We ran r2SCAN on HSE06 geometries on a technetium atom occupying a gallium lattice site in gallium monophosphide (charge -1, spin 1/2, about C3v symmetry, nucleus: P with 1 Tc at 2.33 Å and 3 Ga at 2.34 Å, 2.33 Å from the atom with the most spin) and found that its site spin magnetisation (Voronoi-cell integration) is 0.076 electrons.
When gaseous Mo(CO)5(SMe2) (name: pentacarbonyl(dimethyl sulfide)molybdenum) is calculated with ωB97M-V//ωB97X-D3(BJ), the C 2p character of the added electron's orbital in the dissociated anion is 45 %, the Mo 4d character of the added electron's orbital in the dissociated anion is 21 %, the O 2p character of the added electron's orbital in the dissociated anion is 18 %, the portion of the attached electron's MO in the fragmented anion not spanned by the occupied free-atom shells is 8 % and the rms radius of the added electron's orbital after fragmentation of the anion is 2.2 Å.
We ran r2SCAN+rVV10//rev-vdW-DF2 on the reaction HfCl4* + SiI3* → HfCl3* + SiClI3* on Si-terminated HfSi(210) (axes b < c < a) (remark: the same calculation in rev-vdW-DF2 missed its lab check; an adsorbate has partly split; close to its periodic image, so may depend on the cell's size; the barrier may be too low, as DFT didn't follow the whole path; a much lower path may exist) and found that its transition-state energy relative to the separately adsorbed reactants is 1.79 eV.
We ran r2SCAN+rVV10//rev-vdW-DF2 on the dissociation of adsorbed CH3CN into adsorbed CH2CN and H on Ni/Si-terminated NiSi(010) (b < a < c setting) (remark: the same calculation in rev-vdW-DF2 missed its lab check) and found that its activation energy (Ea) relative to the adsorbed reactant state is 1.21 eV and its energy of the activated complex relative to the reactant in the gas phase is -0.80 eV.